DFT results

Formula & Space group & System & Functional & Remark & Result \\
\hline
rhombohedral potassium copper sulfide (KCu$_3$S$_2$) & R$\bar{3}$m & (0001)-oriented surface & r2SCAN+rVV10 & - & surface energy γ 0.4 J/m^2 \\
LiZr2Ir2CuSn2 & R3m & - & DFT-HSE06 & - & calculated energy band gap 1.0 eV \\
tetragonal magnesium cobalt hydride (Mg$_2$CoH$_6$) & P4$_2$/mnm & - & DFT-r2SCAN & - & site magnetic moment (max.) 0.77 μ_B; spontaneous magnetization 0.15 T; spin polarization ratio at the Fermi energy (absolute value) 100 %; E(lowest non-FM order) − E(FM) 20 meV per magnetic atom \\
orthorhombic titanium iridium oxide (TiIr$_3$O$_8$) & Immm & (031)-oriented surface & DFT-r2SCAN & - & surface energy γ 1.8 J/m^2 \\
cubic calcium yttrium bismuth selenide (CaY$_3$BiSe$_3$) & Pm$\bar{3}$m & (100)-oriented surface & r2SCAN+rVV10 & - & surface energy γ 0.6 J/m^2 \\
monoclinic gallium aluminum sulfide (GaAlS$_3$) & Cc & - & DFT-HSE06 & - & calculated energy band gap 3.4 eV \\
tetragonal silver zinc aluminum telluride (AgZn$_2$AlTe$_4$) & I$\bar{4}$2m & - & phonons at Γ and the response to a field (r2SCAN+rVV10) & - & relative permittivity ε$_r$ (static, AMSET input) 10.1; effective polar optical phonon energy ħω_po 26 meV \\
ZrBe4C3 & R-3m & spin-orbit: if heavy & DFT-r2SCAN & - & lowest principal value of ρ$_e$-ph at 300 K from r2SCAN with any correction for spin-orbit interaction 29.20 micro-ohm cm; resistivity anisotropy ρ$_{max}$/ρ$_{min}$ (r2SCAN, with any spin-orbit correction) 1.31; phonon contribution to the resistivity at 77 K from Ziman's formula with the r2SCAN functional and any spin-orbit coupling (SOC) correction 1.91 micro-ohm cm; phonon-limited TCR at 300 K 0.531 % per K; Drude momentum relaxation time of electrons at 300 K in r2SCAN, with any spin-orbit coupling correction included 29.4 fs; plasma frequency ω$_p$ (r²SCAN, with any spin-orbit correction) 2.29 eV \\
rhombohedral Hf$_2$Zr$_2$CN$_3$ & R$\bar{3}$m & - & DFT-r2SCAN & - & mean atomic volume 12 Å³/atom \\
orthorhombic Sr-Pd compound Sr$_3$Pd & Pnma & - & DFT-r2SCAN & - & density 3.89 g/cc; signed distance to the hull of all other phases (positive above) 12 meV atom⁻¹; cohesive energy (E$_{coh}$) 2.72 eV/atom; total density of states (TDOS) at E$_F$ 0.56 per eV per atom \\
orthorhombic NaLi(N$_3$)$_2$ & Pnma & - & r2SCAN+rVV10 & - & E$_{form}$ -0.2 eV/atom \\
tetragonal Ti-Mo compound TiMo$_7$ & P4/mmm & - & DFT-r2SCAN & - & density 9.57 g/cc; signed distance to the hull of all other phases (positive above) 5 meV atom⁻¹; cohesive energy (E$_{coh}$) 5.60 eV/atom; total density of states (TDOS) at E$_F$ 0.49 per eV per atom \\
Nb2OTe4Cl10 & P-1 & - & r2SCAN+rVV10 & - & mean atomic volume 27 Å³/atom \\
monoclinic Cr$_2$O$_4$F & C2/c & - & DFT-HSE06 & - & calculated direct band gap 2.88 eV \\
tetragonal gallium aluminum arsenide (GaAl$_4$As$_5$) & I$\bar{4}$ & - & QSGW with the vertex & - & quasiparticle band gap from QSGW including vertex corrections 2.56 eV; minimum vertical gap E$_g$,dir at the vertex-corrected QSGW level 2.90 eV \\
rhombohedral thulium copper zinc sulfide (TmCuZnS$_3$) & R3m & temperature: 300 & DFT-HSE06 & - & κ$_L$ along c at 300 K (HSE06, phonon BTE) 3.26 W m⁻¹ K⁻¹ \\
Sc2IrO6 & P42/mnm & - & Boltzmann equation in r2SCAN & without scattering by spins & r2SCAN Boltzmann-transport lattice thermal conductivity anisotropy (highest/lowest direction) at 300 K 1.06; 300 K lattice thermal conductivity (LTC) in the lowest-κ direction from r2SCAN Boltzmann transport calculations 13.25 W m⁻¹ K⁻¹; average lattice thermal conductivity at 300 K from the Boltzmann transport equation with r2SCAN 13.52 W m⁻¹ K⁻¹; direction-averaged κ$_L$ (r2SCAN, 300 K, 20 nm grains) 4.4 W m⁻¹ K⁻¹ \\
LiLuF4 & P4/nbm & - & DFT-r2SCAN & - & total magnetic moment per atom 0.0 μB/atom \\
cubic Sc$_3$GeB & Pm$\bar{3}$m & (110)-oriented surface & DFT-r2SCAN & - & surface energy γ 1.4 J/m^2 \\
monoclinic Si$_3$BAs$_5$ & C2/m & - & DFT-r2SCAN & - & total magnetic moment per atom 0.0 μB/atom \\
AgNbO3 & Pmc21 & - & an optimally tuned hybrid (PBE-based, with a spin-orbit correction) & - & calculated lowest direct band gap minus fundamental band gap from the optimally tuned hybrid 0.14 eV \\
rhombohedral BSO$_4$F & R3 & - & DFT-r2SCAN & - & electronic dielectric constant 2.19; wavenumber of the lowest optical phonon at the Γ point 208 1/cm; maximum phonon frequency ω$_{max}$ at Γ (with NAC) 1454 1/cm \\
monoclinic NaAgGaAlO$_4$ & Pc & - & r2SCAN+rVV10 & - & mean atomic volume 13 Å³/atom \\
LaRhSn & P-62m & - & DFT-r2SCAN & - & density 8.66 g/cc; signed distance to the hull of all other phases (positive above) -56 meV atom⁻¹; cohesive energy (E$_{coh}$) 5.15 eV/atom; total density of states (TDOS) at E$_F$ 0.83 per eV per atom \\